DFT results

HSE06 gives a substitutional carbon impurity at the boron site adjacent to a substitutional silicon impurity at the boron site (C_B–Si_B) in c-boron nitride (charge +1, spin 1/2, about Cs symmetry, nucleus: B with 4 N at 1.55 to 1.61 Å, 2.58 Å from the atom with the most spin, mean of 2 alike) (remark: this charge is never the stable one) a CQ(¹¹B) of 0.54 MHz, an electric field gradient asymmetry parameter of 0.15, a ∫(ρ↑ − ρ↓) dV over the atom's Voronoi cell of 0.009 electrons, an atomic s spin population ρs (PAW sphere) of 0.001 electrons and a PAW-sphere p spin population of the atom of 0.005 electrons.